First-principles data

r2SCAN+rVV10 gives wurtzite AlN co-doped with Mg (16.7% of cation sites) and Si (16.7% of cation sites) ((0001) film at +1% biaxial strain, one quasi-random Al32Mg8Si8N48 cell) (remark: not checked against measurements) a lattice constant a of 3.147 Å and a lattice constant c of 4.952 Å.

r2SCAN+rVV10 predicts that Sm-substituted polar orthorhombic ZrO2 with Sm on 12.5% of cation sites and 3.12% of the O sites vacant to compensate it (stress-free, one quasi-random Zr28Sm4O62 cell) (remark: a more distorted form of the stress-free polar phase is lower) has a mean Born effective charge of Sm of 4.10 e, a mean Born effective charge of Zr of 5.30 e and a mean Born effective charge of O of -2.66 e.

RPBE//rev-vdW-DF2 predicts that the reaction Ru(tmm)(CO)3* → Ru(CO)3* + tmm* on Ru(0001) precovered with 1.9 tmm per nm² (1.59 nm² cell, tmm: trimethylenemethane) (remark: DFT didn't follow the whole path; the clean surface's value is doubtful; it binds differently on the clean surface) has an energy of the transition state less that on the clean surface, both relative to the gas of 1.83 eV.

r2SCAN+rVV10 predicts that one K atom on defect-free freestanding single-layer 1H-MoTe2 (where it lands) (remark: the spin state depends on the k-mesh) has a Hirshfeld moment of K of 0.00 μB and a net spin moment of 1 μB.

B3LYP-D4/C-PCM gives the first transition state of Ti-O bond breaking in the wet etching of TiO2 by aqueous HF2⁻ (cluster model TiF3-OTi(OH)3) (3 further explicit waters, etchant at 1 mol/L, a path on which the metal first binds the new group; at this point: Ti-F forms and H transfer) a Ti-O distance (bond to the leaving group) of 1.760 Å, a magnitude of the imaginary frequency of 66 cm-1, a Ti-F distance (forming bond) of 3.206 Å and an angle between the forming bond and the bond to the leaving group of 173 degrees.

LAK ΔSCF on r2SCAN geometries predicts that an In atom (neighbours O at 2.03, 2.05, 2.05 and 2.09 Å; nearest metal In at 3.27 Å; 2.46 Å from the defect) at an O vacancy (charge +2; the missing O was bonded to 2 In and 1 Ga; nearest metals In at 2.2 Å, Ga at 2.5 Å, In at 2.5 Å, Zn at 3.4 Å and In at 3.9 Å) in a-In–Ga–Zn–O with cation ratio In:Ga:Zn = 1:1:2 (remark: not checked against measurements; a learned potential made the glass; includes a lasting rearrangement of the glass; without the cell's charged background, about 0.2 eV higher per unit of positive charge) has a core-level In 3d binding-energy shift (relative to its element's mean in the defect-free film) of -0.28 eV.

PBEsol predicts that the Σ57 (227)[1-10] symmetric tilt grain boundary in fcc Ir (remark: not checked against measurements; the cut leaves faces that lie above the crystal's plain ones) has a work of separation of 5.56 J/m².

HSE06 on r2SCAN geometries gives an In atom (bonded to 5 O; 3.86 Å from the defect) at interstitial H (charge +1; as a hydroxyl; nearest metals Ga at 2.4 Å, In at 2.7 Å, Ga at 3.0 Å, Ga at 3.0 Å and In at 3.1 Å) in a-In-Ga-O (cation ratio In:Ga = 1:1) (remark: such values missed their lab check, which had only other elements; a learned potential made the glass) a quadrupole coupling C_Q of ¹¹⁵In of -323 MHz.

RPBE//rev-vdW-DF2 predicts that the reaction SiI3N(CH3)2* → N(CH3)2* + SiI3* on Si-terminated ZrSi2(021) (axes c < a < b) (remark: the path may rise further; only an estimate, as no saddle converged; the top lies below the separated reactants or products) has an energy of the transition state relative to the gas-phase reactant of 0.31 eV.

a collision-limit estimate on ωB97M(2)//PBE0-D3(BJ) with Lindemann falloff gives the gas-phase reaction Al(CH3)I2 → AlI2 + CH3 (remark: not checked against measurements) a log10 of an upper bound on the rate constant in s⁻¹ (300 °C, in 100 Pa of N2) of -13.2.

rev-vdW-DF2 predicts that Ni in place of one Co atom 3.0 Å below the Co/Si-terminated CoSi(100) surface (remark: this method missed its lab check on pure metals; the clean slab may be magnetic) has a substitution energy (Ni taken from ferromagnetic solid Ni, Co returned to ferromagnetic solid Co) of 0.04 eV.

r2SCAN ΔSCF on r2SCAN+rVV10 geometries gives a C atom (bonded to H, O and 2 C) of intact adsorbed AlMe2(OiPr) on bare, unpassivated (0001) surface of the α polymorph of Al2O3 (coverage 0.73 per nm²) (remark: its lab check passed, but had no case like this; at best metastable, as a reacted form is lower) a core-level C 1s binding energy (from the vacuum level of the adsorbate-free surface, calibrated to one measured line) of 292.04 eV.

LDA gives Si-doped polar orthorhombic (Pca2_1) Hf0.5Zr0.5O2 with Si on 6.25% of the cation sites and uncompensated vacancies on 1.56% of the O sites (stress-free, one quasi-random Hf15Zr15Si2O63 cell, single domain, axis 1 the long one and 3 along the polarization as counted from fluorite) (remark: not checked against measurements) an elastic constant C44 of 76 GPa, an elastic constant C55 of 43 GPa and an elastic constant C66 of 97 GPa.

rev-vdW-DF2 gives the reaction Rh(CH2CHCHCH2)(Cp)* → Rh(CH2CHCHCH2)* + (Cp)* on Rh(211) (remark: this method missed its lab check; no saddle, and the path may rise further) an energy of the proposed path's top above the adsorbed reactant of 0.13 eV and an energy of the proposed path's top relative to the gas-phase reactant of -3.71 eV.

PBEsol gives BaSnO3 perovskite ((110) film at -2% biaxial strain, space group Imma, pseudocubic axes a ≤ b) (remark: not checked against measurements; functionals give different space groups) a lattice constant a of 4.113 Å, a lattice constant b of 4.113 Å, a lattice constant c of 4.040 Å, a volume per formula unit of 68.31 Å³, a mean bond angle at the anions that join octahedra of 171.3 degrees and a largest deviation of a cell angle from 90° of 2.0 degrees.

r2SCAN+rVV10//rev-vdW-DF2 gives the sublimation 1/2 Al2(C5H9O2)2(C4H9)4(s) → AlC13H27O2(g) (C5H9O2 has SMILES [O-]CC1CCCO1, C4H9 has SMILES [CH2-]C(C)C) (molecular crystal, space group P-1, 1 formula unit per primitive cell) (remark: the same calculation in rev-vdW-DF2 missed its lab check on differences between like compounds) a static sublimation energy (no vibrations) of 180.2 kJ/mol and a sublimation enthalpy at 298 K (estimated as the static energy minus 2RT) of 175.2 kJ/mol.

ωB97X-D3(BJ) gives gaseous Ti(OC6H5)Cl3 a dipole moment of 3.49 D.

ωB97M-V//ωB97X-D3(BJ) predicts that the gas-phase dissociation WCp(NO) → W(NO) + Cp (remark: not checked against measurements; a ground state's spin is unsure; spin-contaminated) has a bond dissociation energy at 0 K of 4.35 eV.

DD-RSH-CAM gives a P_Ge center in alpha-quartz GeO2 (remark: a lower state may be missing; a further charge may be stable; this method missed its lab check) a highest stable charge of 1 e and a lowest stable charge of -1 e.

r2SCAN+rVV10 gives the reaction Ge-S + HF → Ge-F + H-S of one molecule with one Ge-S bond in a-GeS2 (at one 2.35 Å bond picked for a low transition state, with the attacked Ge bonded to 2 S, and the leaving S to 2 Ge at an angle of 83° to the bond, before the molecule comes) (remark: a learned potential made the glass) a Bader charge of the attacked Ge of 0.88 e and a Bader charge of the leaving S of -0.76 e.

transition-state theory on optB88-vdW//r2SCAN+rVV10 predicts that the reaction Mo(CO)6 → Mo(CO)5* + CO at a full inhibitor layer of butanoic acid (bound by nPrCOOH + NH2* → C4H7O2* + NH3; 4.3 per nm²) on amorphous Si3N4 surface with 4.3 NH2 nm⁻² and 4.3 NH nm⁻² (1.16 nm² cell, gas at 10 Pa) (remark: not checked against measurements; its edge-sharing tetrahedra may be unusually reactive; one patch of a glass that a learned potential made; the slab has a lower form; with estimated vibrations) has a log10 of the rate constant of the reaction from the adsorbed state in s⁻¹ (250 °C) of -11.3.

CCSD(T)//ωB97X-D3(BJ) predicts that the reaction As(SiH3)(g) + e⁻ → As⁻(g) + SiH3⁺(g) + e⁻ (remark: not checked against measurements) has a thermochemical threshold energy at 0 K of 9.69 eV.

LDA gives monoclinic (P21/c) Hf0.5Zr0.5O2 with Gd on 12.5% and Si on 6.25% of cation sites and compensating vacancies on 3.12% of O sites (stress-free, one quasi-random Hf13Zr13Gd4Si2O62 cell) (remark: not checked against measurements; a more distorted form of the stress-free polar phase is lower) an energy relative to the polar Pca21 phase of -2.2 meV per formula unit.

r²SCAN predicts that an In atom (bonded to 6 O; 3.22 Å from the defect) at interstitial H (charge -1; as H on metal; nearest metals Ga at 1.7 Å, Zn at 1.8 Å, Zn at 2.6 Å, In at 3.0 Å and Ga at 3.1 Å) in amorphous phase of InGaZnO4 (270 K/ps quench) (remark: not checked against measurements; a learned potential made the glass; usually not the lowest form at this charge; without the cell's charged background, about 0.2 eV higher per unit of positive charge; with the core hole its sign may differ) has an initial-state In 1s binding-energy shift (relative to its element's mean in the defect-free film) of -0.05 eV and an initial-state In 1s binding-energy shift (relative to the same atom without the defect) of -0.06 eV.

HSE06 ΔSCF on r2SCAN geometries predicts that Al on Zr's site next to interstitial H in monoclinic ZrO2 (P21/c) (charge -2, atom: Zr with 1 H at 1.96 Å and 7 O at 2.10 to 2.34 Å, 2.0 Å from the defect) (remark: such values missed their lab check, which had only other elements) has a core-level Zr 3d binding-energy shift (relative to the perfect crystal) of -0.79 eV.

r2SCAN ΔSCF on r2SCAN+rVV10 geometries predicts that an F atom (bonded to Si of the surface; one of 3 alike) of reacted ClF3 (split into Cl (on Si) and 3 × F (on Si)) on Si(100)-(2×1) with two H atoms per dimer, one at each end (coverage 0.85 per nm²) (remark: not checked against measurements; other products may be lower) has a core-level F 1s binding-energy shift (relative to F bonded to Cl in gaseous ClF3, the mean over its unlike such atoms) of -2.44 eV, an initial-state part of the F 1s shift (relative to F bonded to Cl in gaseous ClF3, the mean over its unlike such atoms) of -1.27 eV and a final-state (screening) part of the F 1s shift (relative to F bonded to Cl in gaseous ClF3, the mean over its unlike such atoms) of -1.17 eV.

ωB97M-V//ωB97X-D3(BJ) predicts that dissociative electron attachment to gas-phase CClBr2 yielding CClBr⁻ + Br (remark: not checked against measurements) has a thermochemical threshold energy at 0 K of 0.46 eV.

HSE06 predicts that a Fe_Ga center in β-Ga2O3 (in its lowest form at each charge) (remark: not checked against measurements) has a transition level above valence band (0/-1) of 3.75 eV, a pressure coefficient of the transition level's height above the valence band (0/-1) of 21 meV/GPa and a pressure coefficient of the transition level's depth below the conduction band (0/-1) of 25 meV/GPa. Measurements on Ga2O3 (β, C2/m) find a defect level below the conduction band of 0.8 eV (for Fe, deep acceptor, mainly on octahedral Ga(II) site).

harmonic transition-state theory on optB88-vdW//rev-vdW-DF2 predicts that CH3O* → HCHO* + H* on the Al-terminated Al3Ti(110) surface (remark: the same calculation in rev-vdW-DF2 missed its lab check on barriers) has a log10 of the forward rate constant in s⁻¹ (200 °C) of -2.1, a log10 of the forward rate constant in s⁻¹ (300 °C) of 0.4, a log10 of the forward rate constant in s⁻¹ (400 °C) of 2.1 and a log10 of the backward rate constant in s⁻¹ (300 °C, per site at unit coverages) of 7.5.

LDA on r2SCAN+rVV10 geometries predicts that a substrate-free film of 6 cation layers cut parallel to (10-10) from a wurtzite-type ZnO crystal (P63mc) (2×1 cell, with 3 H2O taken up on each face per 34 Å² cell) (remark: not checked against measurements; some molecules are loosely bound and turn easily; sensitive to the arrangement of H) has a magnitude of the difference between its faces' vacuum levels of 0.01 eV.

LAK + Boltzmann transport with a constant mean free path gives Li2PtIn (F-43m, cubic) (r2SCAN structure) (remark: the same calculation in r2SCAN missed its lab check; the mean Hall coefficient's sign depends on the scattering that is assumed) an ordinary weak-field Hall coefficient at 295 K (negative if electron-like) of -0.207 ×10⁻¹⁰ m³/C.

r2SCAN+rVV10 gives o-HfO2 (Pca2₁, polar) ((101) film at +1% biaxial strain) a mean Born effective charge of Hf of 5.21 e and a mean Born effective charge of O of -2.60 e.